Computed values

When strontium cobalt oxide (SrCo2O4) in Pmmn is calculated with r2SCAN+U, the band-gap shift per unit pressure is 8.7 meV/GPa, the calculated volume deformation potential of the band gap a_V is -1.36 eV, the calculated V(∂E_g^dir/∂V) is -0.80 eV and the inverse volume compressibility is 156 GPa. We ran r²SCAN on CaLu2S4 in Pnma and found that its band-gap shift per unit pressure is -52.2 meV/GPa, its calculated volume deformation potential of the band gap a_V is 3.69 eV, its calculated V(∂E_g^dir/∂V) is 3.69 eV and its inverse volume compressibility is 70.7 GPa.